Crystal, Space group, Functional, Result
LaNiP, "P6₃/mmc, #194", r2SCAN, plasma energy ħω_p 2.35 eV; Fermi velocity v_F (rms) 2.85 ×10⁵ m/s; bulk resistivity × electron mean free path 27.7 ×10⁻¹⁶ Ω m²; lowest Drude plasma frequency 1.32 eV; maximum plasma frequency 2.72 eV; product of resistivity and electron mean free path along the most favourable axis 21.2 ×10⁻¹⁶ Ω m²
Ba₂LaTe₃, "P3̄m1, #164", r2SCAN+rVV10, plasma energy ħω_p 2.50 eV; Fermi velocity v_F (rms) 5.18 ×10⁵ m/s; bulk resistivity × electron mean free path 41.4 ×10⁻¹⁶ Ω m²; lowest Drude plasma frequency 1.38 eV; maximum plasma frequency 2.90 eV; product of resistivity and electron mean free path along the most favourable axis 30.9 ×10⁻¹⁶ Ω m²
ZrZn₂Ge₂, "Cmcm, #63", r2SCAN, plasma energy ħω_p 3.67 eV; Fermi velocity v_F (rms) 5.39 ×10⁵ m/s; bulk resistivity × electron mean free path 21.3 ×10⁻¹⁶ Ω m²; lowest Drude plasma frequency 2.78 eV; maximum plasma frequency 4.07 eV; product of resistivity and electron mean free path along the most favourable axis 17.9 ×10⁻¹⁶ Ω m²
PuOs₂Si₂, "I4/mmm, #139", r2SCAN, plasma energy ħω_p 3.47 eV; Fermi velocity v_F (rms) 3.13 ×10⁵ m/s; bulk resistivity × electron mean free path 15.2 ×10⁻¹⁶ Ω m²; lowest Drude plasma frequency 3.40 eV; maximum plasma frequency 3.50 eV; product of resistivity and electron mean free path along the most favourable axis 14.5 ×10⁻¹⁶ Ω m²
Pd₈ZnAl₂, "Immm, #71", r2SCAN, plasma energy ħω_p 4.35 eV; Fermi velocity v_F (rms) 5.36 ×10⁵ m/s; bulk resistivity × electron mean free path 15.7 ×10⁻¹⁶ Ω m²; lowest Drude plasma frequency 3.94 eV; maximum plasma frequency 4.67 eV; product of resistivity and electron mean free path along the most favourable axis 13.9 ×10⁻¹⁶ Ω m²
MgPt₅Bi, "P4/mmm, #123", r2SCAN, plasma energy ħω_p 4.38 eV; Fermi velocity v_F (rms) 5.29 ×10⁵ m/s; bulk resistivity × electron mean free path 16.1 ×10⁻¹⁶ Ω m²; lowest Drude plasma frequency 4.35 eV; maximum plasma frequency 4.43 eV; product of resistivity and electron mean free path along the most favourable axis 15.0 ×10⁻¹⁶ Ω m²
MnNiPtAl, "F4̄3m, #216", r2SCAN, plasma energy ħω_p 6.73 eV; Fermi velocity v_F (rms) 6.18 ×10⁵ m/s; bulk resistivity × electron mean free path 7.99 ×10⁻¹⁶ Ω m²; spin polarization of the current 52 %
Ir₆GaAl₅, "Cmmm, #65", r2SCAN, plasma energy ħω_p 4.36 eV; Fermi velocity v_F (rms) 7.11 ×10⁵ m/s; bulk resistivity × electron mean free path 23.3 ×10⁻¹⁶ Ω m²; lowest Drude plasma frequency 4.34 eV; maximum plasma frequency 4.39 eV; product of resistivity and electron mean free path along the most favourable axis 23.1 ×10⁻¹⁶ Ω m²
MnZn₂, "I4/mmm, #139", r2SCAN, plasma energy ħω_p 7.44 eV; Fermi velocity v_F (rms) 9.30 ×10⁵ m/s; bulk resistivity × electron mean free path 9.12 ×10⁻¹⁶ Ω m²; lowest Drude plasma frequency 7.44 eV; maximum plasma frequency 7.45 eV; product of resistivity and electron mean free path along the most favourable axis 9.11 ×10⁻¹⁶ Ω m²
Pt₂Zn₂Ga, "P3̄m1, #164", r2SCAN, plasma energy ħω_p 6.84 eV; Fermi velocity v_F (rms) 8.63 ×10⁵ m/s; bulk resistivity × electron mean free path 9.56 ×10⁻¹⁶ Ω m²; lowest Drude plasma frequency 5.89 eV; maximum plasma frequency 7.27 eV; product of resistivity and electron mean free path along the most favourable axis 8.54 ×10⁻¹⁶ Ω m²
ordered Zr₀.₅Ti₀.₅Sb₀.₅P₀.₅, "P3̄m1, #164", r2SCAN, plasma energy ħω_p 2.34 eV; Fermi velocity v_F (rms) 3.56 ×10⁵ m/s; bulk resistivity × electron mean free path 35.1 ×10⁻¹⁶ Ω m²; lowest Drude plasma frequency 2.09 eV; maximum plasma frequency 2.46 eV; product of resistivity and electron mean free path along the most favourable axis 31.0 ×10⁻¹⁶ Ω m²
Mg₂CuZn₂, "Cmc2₁, #36", r2SCAN, plasma energy ħω_p 5.71 eV; Fermi velocity v_F (rms) 9.29 ×10⁵ m/s; bulk resistivity × electron mean free path 15.2 ×10⁻¹⁶ Ω m²; lowest Drude plasma frequency 3.82 eV; maximum plasma frequency 7.36 eV; product of resistivity and electron mean free path along the most favourable axis 9.71 ×10⁻¹⁶ Ω m²
CeBiPuO₂, "I4mm, #107", r2SCAN, plasma energy ħω_p 3.25 eV; Fermi velocity v_F (rms) 3.07 ×10⁵ m/s; bulk resistivity × electron mean free path 22.1 ×10⁻¹⁶ Ω m²; lowest Drude plasma frequency 0.93 eV; maximum plasma frequency 3.93 eV; product of resistivity and electron mean free path along the most favourable axis 16.2 ×10⁻¹⁶ Ω m²
AlZr₃N₂, "P6₃/mmc, #194", r2SCAN, plasma energy ħω_p 2.71 eV; Fermi velocity v_F (rms) 3.31 ×10⁵ m/s; bulk resistivity × electron mean free path 24.1 ×10⁻¹⁶ Ω m²; lowest Drude plasma frequency 2.50 eV; maximum plasma frequency 2.81 eV; product of resistivity and electron mean free path along the most favourable axis 21.7 ×10⁻¹⁶ Ω m²
CrB-type LaGa, "Cmcm, #63", r2SCAN, plasma energy ħω_p 2.32 eV; Fermi velocity v_F (rms) 3.02 ×10⁵ m/s; bulk resistivity × electron mean free path 32.8 ×10⁻¹⁶ Ω m²; lowest Drude plasma frequency 2.17 eV; maximum plasma frequency 2.54 eV; product of resistivity and electron mean free path along the most favourable axis 25.4 ×10⁻¹⁶ Ω m²
Rh3PtB2, Pm, r2SCAN, plasma energy ħω_p 4.43 eV; Fermi velocity v_F (rms) 3.91 ×10⁵ m/s; bulk resistivity × electron mean free path 10.8 ×10⁻¹⁶ Ω m²; lowest Drude plasma frequency 3.75 eV; maximum plasma frequency 5.35 eV; product of resistivity and electron mean free path along the most favourable axis 8.20 ×10⁻¹⁶ Ω m²
Zr₃Zn, "Pm3̄n, #223", r2SCAN, plasma energy ħω_p 3.59 eV; Fermi velocity v_F (rms) 3.10 ×10⁵ m/s; bulk resistivity × electron mean free path 14.4 ×10⁻¹⁶ Ω m²
ordered Hf₀.₇₅Ti₀.₂₅Pt, "Pm, #6", r2SCAN, plasma energy ħω_p 3.02 eV; Fermi velocity v_F (rms) 3.21 ×10⁵ m/s; bulk resistivity × electron mean free path 18.7 ×10⁻¹⁶ Ω m²; lowest Drude plasma frequency 2.75 eV; maximum plasma frequency 3.45 eV; product of resistivity and electron mean free path along the most favourable axis 15.4 ×10⁻¹⁶ Ω m²
LaMg₃Co, "P2₁/m, #11", r2SCAN, plasma energy ħω_p 2.39 eV; Fermi velocity v_F (rms) 3.18 ×10⁵ m/s; bulk resistivity × electron mean free path 29.5 ×10⁻¹⁶ Ω m²; lowest Drude plasma frequency 1.84 eV; maximum plasma frequency 3.10 eV; product of resistivity and electron mean free path along the most favourable axis 18.5 ×10⁻¹⁶ Ω m²
Fe2ZnAl3, P4/mmm, r2SCAN, plasma energy ħω_p 3.51 eV; Fermi velocity v_F (rms) 4.04 ×10⁵ m/s; bulk resistivity × electron mean free path 17.1 ×10⁻¹⁶ Ω m²; lowest Drude plasma frequency 1.74 eV; maximum plasma frequency 4.11 eV; product of resistivity and electron mean free path along the most favourable axis 12.6 ×10⁻¹⁶ Ω m²
V₄ZnGaC₂, "P6̄m2, #187", r2SCAN, plasma energy ħω_p 2.81 eV; Fermi velocity v_F (rms) 2.65 ×10⁵ m/s; bulk resistivity × electron mean free path 18.4 ×10⁻¹⁶ Ω m²; lowest Drude plasma frequency 1.67 eV; maximum plasma frequency 3.23 eV; product of resistivity and electron mean free path along the most favourable axis 14.1 ×10⁻¹⁶ Ω m²
PdPtZn, "I4mm, #107", r2SCAN, plasma energy ħω_p 7.08 eV; Fermi velocity v_F (rms) 8.93 ×10⁵ m/s; bulk resistivity × electron mean free path 8.90 ×10⁻¹⁶ Ω m²; lowest Drude plasma frequency 6.58 eV; maximum plasma frequency 7.31 eV; product of resistivity and electron mean free path along the most favourable axis 8.09 ×10⁻¹⁶ Ω m²
NiIr₂Se₅, "Cmcm, #63", r2SCAN+rVV10, plasma energy ħω_p 1.31 eV; Fermi velocity v_F (rms) 1.73 ×10⁵ m/s; bulk resistivity × electron mean free path 55.7 ×10⁻¹⁶ Ω m²; lowest Drude plasma frequency 0.47 eV; maximum plasma frequency 1.87 eV; product of resistivity and electron mean free path along the most favourable axis 27.5 ×10⁻¹⁶ Ω m²
Sc₅Si₆, "Cmmm, #65", r2SCAN, plasma energy ħω_p 3.27 eV; Fermi velocity v_F (rms) 4.48 ×10⁵ m/s; bulk resistivity × electron mean free path 21.5 ×10⁻¹⁶ Ω m²; lowest Drude plasma frequency 2.17 eV; maximum plasma frequency 4.58 eV; product of resistivity and electron mean free path along the most favourable axis 11.0 ×10⁻¹⁶ Ω m²